Calculated properties

Within DFT-r2SCAN, CsLu3As2Se2 [R-3m] is found to have a mean atomic volume of 26.9 A^3/atom.
Within DFT-r2SCAN, Ba₂Cu₂O₇TlY [P4/mmm, tetragonal] is found to have a net spin moment of 0.00 μB/atom.